Q: What does B2GP-PLYP-D3(BJ)//ωB97X-D3(BJ) give for F⁻ production by DEA to gas-phase GaF2Cl with GaFCl as the neutral fragment (remark: not checked against measurements)?
A: The thermochemical onset at 0 K is 1.81 eV.

Task: estimate the CCSD(T)//ωB97X-D3(BJ) result for the NH2⁻ + NiBr fragmentation channel in DEA to gaseous NiBr(NH2) (remark: not checked against measurements).
Answer: thermochemical onset at 0 K 2.40 eV

Q: What does r2SCAN-D4//ωB97X-D3(BJ) give for the gas-phase dissociative ionization e⁻ + HfF4(thf) → HfF3(thf) + F⁺ + 2 e⁻ (thf: tetrahydrofuran) (remark: not checked against measurements)?
A: The thermochemical onset at 0 K is 24.50 eV.

Q: What does PBE0-D3(BJ)//ωB97X-D3(BJ) give for the reaction AsCl2(SH)(g) + e⁻ → AsCl2⁻(g) + SH(g) (remark: not checked against measurements; a ground state's spin is unsure)?
A: The thermochemical onset at 0 K is 0.83 eV.

Q: What does r2SCAN-D4//ωB97X-D3(BJ) give for the gas-phase dissociative ionization e⁻ + IrMeF3 → IrF3⁺ + CH3 + 2 e⁻ (remark: not checked against measurements; includes a large, rough spin-orbit shift; a ground state's spin is unsure)?
A: The thermochemical onset at 0 K is 12.94 eV.

Task: estimate the r2SCAN-D4//ωB97X-D3(BJ) result for Cl⁻ production by DEA to gas-phase NClBr2 with NBr2 as the neutral fragment (remark: not checked against measurements).
Answer: thermochemical onset at 0 K -2.13 eV

Task: estimate the ωB97M-V//ωB97X-D3(BJ) result for the gas-phase dissociative ionization e⁻ + isoprene → CH3C(CH2)CCH2 + H⁺ + 2 e⁻ (parent molecule: 2-methyl-1,3-butadiene).
Answer: thermochemical onset at 0 K 17.69 eV

Q: What does PBE0-D3(BJ)//ωB97X-D3(BJ) give for the gas-phase ion-pair formation e⁻ + AlMe(OEt) → Al(OEt)⁺ + CH3⁻ + e⁻ (remark: not checked against measurements)?
A: The thermochemical onset at 0 K is 10.10 eV.

Q: What does CCSD(T)//ωB97X-D3(BJ) give for the gas-phase dissociative ionization e⁻ + BH3(PMe3) → BH2(PMe3) + H⁺ + 2 e⁻ (remark: not checked against measurements)?
A: The thermochemical onset at 0 K is 17.52 eV.

Task: estimate the CCSD(T)//ωB97X-D3(BJ) result for the gas-phase dissociative ionization e⁻ + BMe(OH)2 → B(OH)2 + CH3⁺ + 2 e⁻ (remark: not checked against measurements).
Answer: thermochemical onset at 0 K 14.28 eV

Q: What does B2GP-PLYP-D3(BJ)//ωB97X-D3(BJ) give for the gas-phase dissociative ionization e⁻ + TaCl4(OiPr) → TaCl3(OiPr) + Cl⁺ + 2 e⁻ (remark: not checked against measurements)?
A: The thermochemical onset at 0 K is 16.92 eV.

Q: What does B2GP-PLYP-D3(BJ)//ωB97X-D3(BJ) give for the gas-phase dissociative ionization e⁻ + AlMe2(acac) → AlMe2 + acac⁺ (rearranged) + 2 e⁻ (acac: acetylacetonato) (remark: not checked against measurements)?
A: The thermochemical onset at 0 K is 14.33 eV.